DFT-r2SCAN gives yttrium incorporated on the calcium sublattice in intermetallic CaCu2Zn3 in P6/mmm, hexagonal (1 out of 6) a DOS within ~0.4 eV of EF of 0.431 states/eV per atom.